Simulation summary

- stannite Cu$_{2}$HgSiTe$_{4}$ in I$\bar{4}$2m, no. 121: r²SCAN50 calculated direct band gap 3.001 eV
- LiNbRuSi in F$\bar{4}$3m, no. 216: PET-OMat-S (machine-learned potential) (remark: without LO-TO splitting) top zone-centre optical mode 453 cm⁻¹
- Au$_{2}$CoSn in Fm$\bar{3}$m, no. 225: HSE06 hybrid DFT (remark: not the ground state; doubtful) net magnetization 0.5 μB/atom
- V$_{4}$Ru$_{3}$Co in P4/mmm, no. 123: AM05 density of states within about 0.2 eV of the Fermi energy 1.329 states/eV per atom, spin polarization ratio near the Fermi energy -11.03 %, highest spin moment of any atom 0.815 Bohr magnetons